Formula  Space group  Case  Functional  Result
wurtzite GaN  P63mc  Fe on Ga's site, charge -1, spin 2, about Cs symmetry, nucleus: Ga with 4 N at 1.91 to 1.96 Å, 3.17 Å from the atom with the most spin, mean of 2 alike  DD-PBE0 on HSE06 geometries  ⁶⁹Ga quadrupole coupling constant -12.3 MHz; Voronoi spin population of the atom 0.009 electrons
beta-Ga2O3  C2/m, #12  Cu at the Ga position (Cu_Ga), charge +1, spin 3/2, on the Ga site with 6 O at a mean 2.00 Å, about Cs symmetry, nucleus: Ga with 4 O at 1.82 to 1.89 Å, 3.4 Å from the atom with the most spin, mean of 2 alike  DD-PBE0 on HSE06 geometries  ⁶⁹Ga quadrupole coupling constant 25.4 MHz; Voronoi spin population of the atom -0.002 electrons
InGaZnO4  P2/m  Pt on Ga's site, Ga and Zn ordered in rows, charge 0, spin 1/2, about Cs symmetry, nucleus: Ga with 5 O at 1.91 to 2.02 Å, 3.14 Å from the atom with the most spin  DFT-HSE06  ⁶⁹Ga quadrupole coupling constant 15.4 MHz; nuclear quadrupole coupling asymmetry η 0.58; Voronoi spin population of the atom -0.002 electrons; atomic s spin population ρs (PAW sphere) -0.001 electrons; l = 1 component of the spin population in the atom's PAW sphere -0.001 electrons